Computed values

Formula & Theory & Remark & Result \\
\hline
Au(111) on Mg2GeO4(111) & r²SCAN+rVV10 with HSE06 band edges & this method failed a lab check: a barrier's change between two metals on one substrate & electron barrier 0.905 eV; hole barrier 4.34 eV \\
Au2O3(010) on BaNb2O6(010) & r²SCAN+rVV10 with HSE06 band edges & - & valence offset (film less substrate) 1.68 eV; conduction offset (film less substrate) -0.166 eV \\